DFT results

Task: estimate the SOGGA result for a calcium dopant on a lutetium site (Ca_{Lu}) in hexagonal LuCuSi in P6₃/mmc, no. 194 (1-in-8 replacement) (remark: doubtful: it includes the strain energy of another functional's geometry).
Answer: ΔE_sub 0.92 eV

Q: What does HSE06 give for a (11-20) film of Ba2AuCu (about 9 Å thick, with Li for the outermost Au)?
A: The theoretical energy band gap is 0.00 eV.

Q: What does PBEsol give for monoclinic YSc₃GeBiTe₂ in Pm, no. 6?
A: The mean atomic volume is 25.0 Å³/atom.

Task: estimate the HSE06 result for the (010) surface of Y5HfN6 in C2/m (10.1 Å film).
Answer: theoretical energy band gap 0.00 eV